First-principles data

Q: What does optB88-vdW on rev-vdW-DF2 geometries give for an ordered monolayer of the thiol C11H25NS (R-SH → RS* + ½ H2, R = 11-aminoundecyl) on clean Cu(111) (molecules packed at 5.21 per nm², 2 to a cell) (remark: not checked against measurements; noisy by about 0.05 eV)?
A: The surface work function prior to functionalisation is 5.09 eV.